amorphous InGaZnO₄ (a-InGaZnO₄), O atom (bonded to 2 In and 1 Ga; 3.80 Å from the defect) at an O vacancy holding two H (charge +2; as one H on metal and a hydroxyl; the missing O was bonded to 3 In; nearest metals In at 2.0 Å, In at 2.1 Å, In at 2.3 Å, Zn at 3.1 Å and In at 3.2 Å) by DFT-r2SCAN (remark: not checked against measurements; a learned potential made the glass; without the cell's charged background, about 0.2 eV higher per unit of positive charge; with the core hole its sign may differ) → initial-state O 1s binding-energy shift (relative to its element's mean in the defect-free film) -0.19 eV, initial-state O 1s binding-energy shift (relative to the same atom without the defect) -0.38 eV